Computed values

Q: What does DFT (LDA) give for a 2D slab of Cd1 O1 (under an in-plane biaxial strain of -1.2%)?
A: The vacuum work function is 4.3 eV.

Task: estimate the DFT-PBE result for Ge3 Si1 Sn2 [P3m1].
Answer: density of electronic states g(E) within roughly 0.2 eV on either side of the Fermi level 0.064 states/eV per atom